According to WC, BaS₂ in Immm, No. 71 (+1.2% (010) biaxial strain) has a strain energy Es of 2.149 meV/atom and an avg. in-plane stress (+ = tension) of 0.959 GPa.
At the PET-MAD-S 1.6 (machine-learned potential) level, AuCsF₆ in R3̄m, No. 166 (-1% (0001) biaxial strain) shows a strain energy Es of 0.494 meV/atom and an avg. in-plane stress (+ = tension) of -0.435 GPa.
At the BEEF-vdW level, TaAgCl₆ in R3̄, No. 148 (+1.5% (0001) biaxial strain) shows a strain energy Es of 0.550 meV/atom and an avg. in-plane stress (+ = tension) of 0.391 GPa.
At the r2SCAN+rVV10 level, h-BN (uniaxially strained by +0.75% along [11̄00]) shows a strain energy Es of 1.357 meV/atom and a uniaxial stress σ (positive in tension) of 6.544 GPa.
At the SG4 level, InScS₂ in R3m, No. 160 (-1.2% (0001) biaxial strain) shows a strain energy Es of 2.265 meV/atom and an avg. in-plane stress (+ = tension) of -1.362 GPa.
According to SCAN+rVV10, MgSiO₃ post-perovskite (uniaxially strained by +2% along [010], zero transverse strain) has a strain energy Es of 4.066 meV/atom and a uniaxial stress σ (positive in tension) of 8.615 GPa.
According to r2SCAN+SOC, ordered Sn₀.₁₂₅Ge₀.₁₂₅Si₀.₇₅ in Pm, No. 6 (shear strain of +0.75% between the [100] and [001] directions) has a strain energy Es of 0.178 meV/atom and a tangential stress of 0.345 GPa.
According to PBEsol, SnPb₄Se₂Te₃ in R3m, No. 160 ((0001) plane strained biaxially by -4.5%, remaining dimensions unchanged) has a strain energy Es of 46.28 meV/atom and an avg. in-plane stress (+ = tension) of -5.874 GPa.
At the LDA level, chalcopyrite MgGeP₂ (uniaxially strained by +2.4% along [001]) shows a strain energy Es of 1.563 meV/atom and a uniaxial stress σ (positive in tension) of 1.029 GPa.
According to MACE-MPA-0 (machine-learned potential), In₂RuFeSc₂ in Amm2, No. 38 (uniaxially strained by +2.4% along [100]) has a strain energy Es of 4.427 meV/atom and a uniaxial stress σ (positive in tension) of 3.280 GPa.
At the MACE-MPA-0 (machine-learned potential) level, Ir₂ZrCa in P4/mmm, No. 123 (-3% (001) biaxial strain) shows a strain energy Es of 19.77 meV/atom and an avg. in-plane stress (+ = tension) of -5.484 GPa.
At the PET-MAD-S 1.6 (machine-learned potential) level, MgLuAlO4 in Imma (+2% uniaxial strain along [010]) shows a strain energy Es of 2.622 meV/atom and a uniaxial stress σ (positive in tension) of 3.668 GPa.
According to PBEsol, Li₃Cl₂At in Imm2, No. 44 (-2.4% (001) biaxial strain) has a strain energy Es of 1.299 meV/atom and an avg. in-plane stress (+ = tension) of -0.375 GPa.
According to r2SCAN, GaAl₂Ag₃Sc₃Li₃ in Imm2, No. 44 (+0.5% (001) biaxial strain) has a strain energy Es of 0.294 meV/atom and an avg. in-plane stress (+ = tension) of 0.557 GPa.
According to rigid-ion Morse (force field), Sc₂MgGeO₆ in P3̄m1, No. 164 (-1.6% (0001) biaxial strain) has a strain energy Es of 5.607 meV/atom and an avg. in-plane stress (+ = tension) of -4.745 GPa.
According to PET-OMat-S (machine-learned potential), chalcostibite CuSbS2 in Pnma (+1% uniaxial strain along [001], other dimensions held) has a strain energy Es of 0.441 meV/atom and a uniaxial stress σ (positive in tension) of 0.652 GPa.
At the MS0 level, InGaAl4P6 in P3m1 (-1% biaxial strain in the (0001) plane) shows a strain energy Es of 2.462 meV/atom and an avg. in-plane stress (+ = tension) of -1.898 GPa.
At the r2SCAN+D3(BJ)-ATM level, ZnS in P3m1, No. 156 (-1% (101̄0) biaxial strain) shows a strain energy Es of 1.727 meV/atom and an avg. in-plane stress (+ = tension) of -1.443 GPa.
At the r2SCAN level, Au2Cu2SnSb in I4mm (+1% biaxial strain in the (001) plane) (remark: doubtful) shows a strain energy Es of 0.922 meV/atom.
At the PBEsol level, AlB₆N₄P₃ in R3m, No. 160 (+3% (0001) biaxial strain) shows a strain energy Es of 22.37 meV/atom and an avg. in-plane stress (+ = tension) of 12.97 GPa.
At the PBEsol level, ordered Cd₀.₄Zn₀.₆Te in I4̄m2, No. 119 (shear strain of +2.4% between the [100] and [001] directions) shows a strain energy Es of 1.390 meV/atom and a tangential stress of 0.613 GPa.
According to r2SCAN, AlIn₃Sb₃As in Cm, No. 8 (uniaxially strained by -1.5% along [100]) has a strain energy Es of 1.597 meV/atom and a uniaxial stress σ (positive in tension) of -1.083 GPa.
According to PBEsol, Cu2ZnSnS4 in I-42m (+1.5% uniaxial strain along [100]) has a strain energy Es of 0.686 meV/atom and a uniaxial stress σ (positive in tension) of 0.775 GPa.
At the PBEsol level, LiSnAs in R-3m (-2% biaxial strain in the (10-10) plane) shows a strain energy Es of 4.553 meV/atom and an avg. in-plane stress (+ = tension) of -1.740 GPa.